First-principles data

| crystal | space group | functional | minimum atomic pair distance r_min [Å] |
|---|---|---|---|
| La2Ru2Ga2C | C2/m | r²SCAN | 1.867 |
| monoclinic Mo2V7 | C2/m | r²SCAN | 2.570 |
| monoclinic Fe2Y5 | C2/c | r²SCAN | 2.624 |
| monoclinic InNiCoSb | P2_1 | r²SCAN | 2.510 |